Computed values

Calculations on Sc4AsP2Se (P2/m) with DFT-r2SCAN yield a n(Sc 3d) per atom summed over filled states of 1.8, a barycentre of the filled part of the Sc 3d band referenced to the Fermi energy of -3.24 eV, a n(As 4s) per atom summed over filled states of 1.6, a barycentre of the filled part of the As 4s band referenced to the Fermi energy of -11.20 eV, a n(As 4p) per atom summed over filled states of 4.1 and a barycentre of the filled part of the As 4p band referenced to the Fermi energy of -3.02 eV.